Computed values

* tetragonal MnCo4 (No. 87), (110) slab, 11.6 Å thick: LDA net spin moment 1.84 μB per atom
* cubic GdHg (No. 221), (110) slab, 13.1 Å thick: HSE06 net spin moment 3.95 μB per atom
* trigonal CoNiCu2 (No. 156): N12 net spin moment 0.49 μB per atom
* monoclinic YFeF6 (No. 12), (100) slab, 13.1 Å thick: PBEsol net spin moment 0.62 μB per atom
* monoclinic Fe2Pd8Al (No. 12): PBEsol+SOC net spin moment 0.71 μB per atom
* tetragonal CsRbRuCl4Br2 (No. 119): PBEsol net spin moment 0.22 μB per atom
* rhombohedral Ti3VTe8 (No. 166), two-dimensional (2D) nanosheet, 1L nanosheet: r2SCAN net spin moment 0.14 μB per atom
* Pd5Ni (P4/mmm), (101) surface, 5.3 Å film: PBEsol+SOC net spin moment 0.43 μB per atom